Calculated properties

Mg<sub>5</sub>ZnSe<sub>6</sub> (P4/mmm) by DFT (LDA) → harmonic average of the effective mass of holes over crystal directions 0.464 m_0